First-principles data

Calculations on cubic SrTiO3 [Pm-3m, no. 221] with r²SCAN+rVV10 yield a net magnetic moment μ of 0.00 μB/atom.
With r²SCAN+D4, we obtain for La5Au2Bi3Sb2 [R3m, no. 160] a net magnetic moment μ of 0.00 μB/atom.
Calculations on LiSrAs [Pnma, no. 62] with r²SCAN yield a net magnetic moment μ of 0.00 μB/atom.
Calculations on Ac5AsP4 [P63/mmc] with r²SCAN+rVV10 yield a net magnetic moment μ of 0.00 μB/atom.
Calculations on CoGe2 [Fm-3m, no. 225] with r²SCAN yield a net magnetic moment μ of 0.00 μB/atom.
Calculations on La4Ta11VO36 [P1, no. 1] with r²SCAN yield a net magnetic moment μ of 0.00 μB/atom.
With r²SCAN+rVV10, we obtain for Cs12Ag5BiCuV5Te24 [F222, no. 22] a net magnetic moment μ of 0.00 μB/atom.
Calculations on CaTbPd2P2 [P63/mmc, no. 194] with r²SCAN (remark: 4f moments left out) yield a net magnetic moment μ of 0.00 μB/atom.
Calculations on HgBe4Te5 [I-4m2, no. 119] with r²SCAN+rVV10 yield a net magnetic moment μ of 0.00 μB/atom.
Calculations on pyrochlore TlTaO3 with HSE06 yield a net magnetic moment μ of 0.00 μB/atom.
Calculations on Ta2Ag [C2/m, no. 12] with r²SCAN yield a net magnetic moment μ of 0.00 μB/atom.
Calculations on Sm2LuAu3Sb4 [I-42d, no. 122] with r²SCAN (remark: 4f moments left out) yield a net magnetic moment μ of 0.00 μB/atom.